| Formula | Space group | System | Theory | DOS within ~0.4 eV of E_F [states/eV per atom] |
|---|---|---|---|---|
| Ti₃NbO₈ | No. 25 | - | HSEsol | 0.274 |
| MoW₇ | No. 166 | Ta_Mo, site fraction 1/4 | LAK | 0.388 |
| In₃Sc₁₀Te₃ | No. 189 | neutral V_Sc (next to 3 In, 10 Sc and 2 Te), 32-atom supercell | HSE06 | 0.604 |
| SnGe₄Si₉ | No. 160 | neutral V_Ge (next to 1 Si and 3 Sn), 42-atom supercell | GGA-PBEsol | 0.137 |